Simulation summary

a-InGaZnO4 (cooling rate 3 K/ps), Zn atom (bonded to 5 O; 2.95 Å from the defect) at interstitial H (charge -1; as a hydroxyl; nearest metals Zn at 2.4 Å, Ga at 2.5 Å, In at 2.6 Å, In at 2.7 Å and Zn at 3.0 Å) by DFT (r2SCAN) (remark: not checked against measurements; a learned potential made the glass; it may ionize in a larger cell; metals trap two of the electrons, and in HSE06 such forms are almost never as stable as charge +1; includes a lasting rearrangement of the glass; without the cell's charged background, about 0.2 eV higher per unit of positive charge; with the core hole its sign may differ) → initial-state zinc 1s core-electron binding energy minus its mean value in the film without defects -0.01 eV, change in the atom's initial-state Zn 1s binding energy on introducing the defect 0.21 eV